Simulation summary

[r²SCAN+rVV10] triclinic C6H8B2O4 (P-1): mean Bader charge (C) = -0.26 e, mean Bader charge (H) = 0.34 e, mean Bader charge (B) = 2.30 e, mean Bader charge (O) = -1.45 e
[r²SCAN] Ni3Cu (I4/mmm): magnetic moment = 0.48 μB/atom
[r²SCAN+U] orthorhombic CaMo2O4 (Pnma): elastic constant (C11) = 265 GPa, elastic constant (C12) = 102 GPa, elastic constant (C13) = 113 GPa, elastic constant (C22) = 252 GPa, elastic constant (C23) = 127 GPa, elastic constant (C33) = 314 GPa
[r²SCAN] Cu4Zn3Ga (P4/mmm): states at the Fermi level per eV per atom of its element (Cu 3d) = 0.065, states at the Fermi level per eV per atom of its element (Zn 3d) = 0.007, states at the Fermi level per eV per atom of its element (Ga 4s) = 0.062, states at the Fermi level per eV per atom of its element (Ga 4p) = 0.35
[r²SCAN] Au7Zn2Ga (C2/c): resistivity times mean free path along worst axis = 14.9 ×10⁻¹⁶ Ω m²
[r²SCAN] CrFe4Rh5 (P4/mmm): interband ε2 (3 eV) = 23, interband ε2 (5 eV) = 7.3
[r²SCAN] hexagonal Zr3IrAu2Zn3 (P-62m): permittivity at 633 nm (ε1) = 11, permittivity at 633 nm (ε2) = 20
[r²SCAN] rhombohedral V2InC (R-3m): plasma frequency = 3.05 eV, rms Fermi velocity = 2.93 ×10⁵ m/s, resistivity times mean free path = 16.7 ×10⁻¹⁶ Ω m², lowest plasma frequency = 2.94 eV, highest plasma frequency = 3.10 eV, resistivity times mean free path along best axis = 16.3 ×10⁻¹⁶ Ω m²
[r²SCAN] Ba2AuAl4Ge3 (P-4m2): computed band gap with spin-orbit coupling = 0.00 eV
[r²SCAN] orthorhombic Zr3NiPt2ZnIn2 (Amm2): absorption of a small sphere in water (400 to 700 nm) = 13 μm²/μm³, absorption of a small sphere in water (700 to 1350 nm) = 3.9 μm²/μm³
[r²SCAN] tetragonal CaLaAlO4 (I4mm): electron effective mass = 0.68 m_e
[r²SCAN+rVV10] triclinic C14H28CuN2O12S2 (P-1): site moments (Cu) = 0.75 μB
[r²SCAN] orthorhombic SrZnGa2Ge (Imm2): unscreened plasma energy of free electrons = 3.94 eV, least unscreened plasma energy over polarisations = 2.92 eV, lowest plasmon = 13.21 eV, sunlight absorbed by an opaque piece = 42 %, daylight through a 10 nm film = 15 %, width of hyperbolic range = 0.14 eV
[r²SCAN] trigonal Y3RhCu2 (P-3m1): absorption of a small sphere in water (400 to 700 nm) = 25 μm²/μm³, absorption of a small sphere in water (700 to 1350 nm) = 7.8 μm²/μm³
[r²SCAN] tetragonal RbAcF4 (P4/mmm): electrons per atom (filled shells, F 2p) = 5.6, band centre from the valence band top (filled shells, F 2p) = -0.84 eV
[r²SCAN] Mn4NiZnN2 (P-6m2): nearest neighbours (Mn–N) = 2.00 Å, nearest neighbours (Mn–Ni) = 2.53 Å, nearest neighbours (Mn–Zn) = 2.71 Å